Calculations on a substitutional Li impurity at the Zn site neighboring a substitutional N impurity at the O site in ZnO (zinc monoxide) (charge -1, spin 1/2, about C3v symmetry, nucleus: Zn with 4 O at 1.97 to 2.00 Å, 2.99 Å from the atom with the most spin) with DD-PBE0 on HSE06 geometries yield a CQ(⁶⁷Zn) of 5.85 MHz and a spin density integrated over the atom's Voronoi cell of 0.003 electrons.